DFT results

| compound | symmetry | case | theory | remark | change in relaxed work of separation per Pt atom (bulk-to-surface segregation energy, negative if embrittling) [eV] | relative change in relaxed work of separation with respect to the pure crystal [%] |
|---|---|---|---|---|---|---|
| cubic Rh | Fm-3m | cleavage along a (111) plane doped with Pt at Rh sites, platinum sheet concentration 4.0/nm², equivalent to 1 in every 4 primitive planar cells, neutral supercell, split at an interlayer distance of 2.19 Å | r²SCAN+rVV10 on r²SCAN geometries | the same calculation in r2SCAN missed its lab check; r2SCAN probably overstates the clean faces' magnetism | -0.37 | -4.5 |